Computed values

[r2SCAN meta-GGA] Ti4RuS8 (C2/m): EFG Vzz (Ru) = 3.29 ×10²¹ V/m², asymmetry parameter of the electric field gradient at Ru = 0.46, magnitude of CQ(Ru) = 36.6 MHz, highest nuclear quadrupole resonance frequency of ruthenium = 10.6 MHz
[r2SCAN+U] Mn3 O24 P6 Sn1 (P1): number of electrons in occupied 3d states per Mn atom = 4.7, band center ε_3d − E_VBM of occupied Mn states = -4.11 eV, number of electrons in occupied 5s states per Sn atom = 0.6, band center ε_5s − E_VBM of occupied Sn states = -8.56 eV, number of electrons in occupied 5p states per Sn atom = 0.9, band center ε_5p − E_VBM of occupied Sn states = -5.84 eV
[r2SCAN meta-GGA] AgZrF5 (Immm): V/N = 17.8 Å³/atom
[r2SCAN meta-GGA] C1 P3 Zr5 (P6_3/mcm): elastic constant C11 = 341 GPa, elastic constant C12 = 95.6 GPa, elastic constant C13 = 79.8 GPa, elastic constant C33 = 261 GPa, elastic constant C44 = 71.2 GPa
[r2SCAN meta-GGA] Cu4 Pd1 Y5 (P4/mmm): average atomic basin volume of yttrium from Bader analysis = 16.5 Å^3, average atomic basin volume of palladium from Bader analysis = 27.4 Å^3, average atomic basin volume of copper from Bader analysis = 24.8 Å^3
[r2SCAN meta-GGA] CsN3S2O4 (P21/c): shear modulus of elasticity = 6.2 GPa, E = 16.0 GPa, Poisson's ratio σ = 0.28, mass density = 2.72 g cm⁻³, hydrostatic bulk modulus = 12.2 GPa, universal anisotropy index A^U = 0.23
[r2SCAN+rVV10] Cu2 K1 Rb3 Sb2 (Pm): number of electrons in occupied 4p states per Rb atom = 6.0, band center ε_4p − E_VBM of occupied Rb states = -12.14 eV, number of electrons in occupied 3p states per K atom = 6.0, band center ε_3p − E_VBM of occupied K states = -14.91 eV, number of electrons in occupied 3d states per Cu atom = 9.8, band center ε_3d − E_VBM of occupied Cu states = -1.84 eV
[r2SCAN+rVV10] ordered ZrSe0.5S1.5 (Pmn2_1): me* along b = 0.48 m₀, electron effective mass along the a axis = 0.84 m₀
[r2SCAN meta-GGA] LaPtIn (P-62m): number of electrons in occupied 5s states per In atom = 1.2, EF-referenced center of mass of the occupied In 5s partial DOS = -5.62 eV, number of electrons in occupied 5p states per In atom = 2.0, EF-referenced center of mass of the occupied In 5p partial DOS = -2.47 eV
[r2SCAN+rVV10] Br2 I1 Ru1 (Amm2): V/N = 29.1 Å³/atom
[r2SCAN meta-GGA] Ga5 Hf1 O14 Y3 (P321): ΔE(VB1–VB2) = 0.00 eV
[r2SCAN+rVV10] C4H4N4O2Zn (P21/c): me* = 6.90 m₀
[r2SCAN+rVV10] C17H18OS2 (Iba2): average atomic basin volume of carbon from Bader analysis = 10.7 Å^3, average atomic basin volume of hydrogen from Bader analysis = 6.9 Å^3, average atomic basin volume of oxygen from Bader analysis = 16.0 Å^3, average atomic basin volume of sulfur from Bader analysis = 25.7 Å^3
[r2SCAN meta-GGA] Al2 Si2 Tb1 (P-3m1): mean Bader charge on terbium atoms = 1.51 e, mean Bader charge on aluminum atoms = 1.82 e, mean Bader charge on silicon atoms = -2.57 e
[r2SCAN+rVV10] Cd1 Cl5 Rb1 Tl2 (Immm): effective electron mass in the c direction = 0.28 m₀, me* along b = 0.43 m₀, electron effective mass along the a axis = 0.54 m₀
[r2SCAN meta-GGA] Mg1 Zn2 Zr2 (P4/mbm): elastic constant C11 = 147 GPa, elastic constant C12 = 53.5 GPa, elastic constant C13 = 86.6 GPa, elastic constant C33 = 123 GPa, elastic constant C44 = 87.8 GPa, elastic constant C66 = 64.3 GPa